Calculated properties

Ti6CoCu5 [Cmm2] by r²SCAN => DOS near E_F (about ±0.4 eV) 0.726 states/eV per atom
(111)-oriented RhNi3 surface [Pm-3m], 4.1-Å-thick slab by PBEsol+SOC => DOS near E_F (about ±0.2 eV) 1.601 states/eV per atom, maximum site-projected spin moment 0.898 μ_B, maximum absolute m_orb over all atomic sites 0.057 μ_B
Hf5TiRh8In2 [P2/m] by PET-OMAD-S (machine-learned potential) => V/N 16 Å³/atom
PtPd9Bi2 [P4/mmm], neutral palladium vacancy (V(Pd)) (site 3 of 4), 24-atom supercell, elemental reference states by HSE06 (remark: doubtful: it includes the strain energy of another functional's geometry) => defect formation energy 0.9 eV
La5Pb3Se [P63/mcm] by TASK => DOS near E_F (about ±0.4 eV) 0.545 states/eV per atom
(101)-oriented Sc2NiAl4Ge2 surface [I4/mmm], 7.8-Å-thick slab by HSE06 (remark: doubtful: it includes the strain energy of another functional's geometry) => surface energy σ 1.3 J/m^2
Zr4ZnGa [I422], neutral interstitial zinc (Zn(i)), calculated in a cell of 24 atoms by HSE06 => DOS near E_F (about ±0.4 eV) 0.662 states/eV per atom
Sc3GaO [P63/mmc] by HSE06 => theoretical E_g 0.0 eV
Cd2HgO3 [R-3m] by PBEsol => theoretical electronic gap between occupied and empty levels 0.000 eV
AlGa3TeSeS2 [Cm] by r2SCAN+D3(BJ) => V/N 24 Å³/atom
Sc4Co3Ga [P4/mmm], neutral Co vacancy (site 1 of 2), 32-atom cell by PBEsol => average outward relaxation of the first-neighbor shell around the defect -0.009 Å, displacement d_max of the most displaced host atom 0.110 Å
Hf3TaMn4 [P4/mmm], (110) surface, 10.9 Å film by LDA => net spin moment 0.5 Bohr magnetons per atom